With r2SCAN, we obtain for Mo2NiB2 (Immm) a states at the Fermi level of 0.35 per eV per atom.
Calculations on Nb₁₄WSb (Cmmm, No. 65) with r2SCAN yield a states at the Fermi level of 1.00 per eV per atom.